Simulation summary

orthorhombic PtMoHf2Si2 (space group Pmc21), Ge at the Si position (GeSi) (site 1 of 2), substitution level 1/8 by mBEEF (remark: doubtful: it includes the strain energy of another functional's geometry) → substitution energy E_sub 0.2 eV
tetragonal InAu2Ni (space group P4/mmm), Pt at the Au position (PtAu), substitution level 1/16 by LDA (remark: doubtful: it includes the strain energy of another functional's geometry) → substitution energy E_sub -0.5 eV
tetragonal SnAuCu (space group I4/mmm), Li at the Cu position (LiCu), substitution level 1/10 by PBEsol → substitution energy E_sub -1.0 eV
monoclinic GaInN2 (space group Pc), As at the N position (AsN) (site 3 of 4), substitution level 1/16 by r2SCAN → substitution energy E_sub 1.6 eV